DFT results

- triclinic Tc2CuO8 [P-1, #2]: r2SCAN+rVV10 compression modulus 25 GPa
- Mg5Rh6Si [Cmmm]: r2SCAN compression modulus 142 GPa
- α-Ga4GeO8: r2SCAN compression modulus 176 GPa
- tetragonal Al3Fe4Nb [P4/mmm, #123]: r2SCAN compression modulus 134 GPa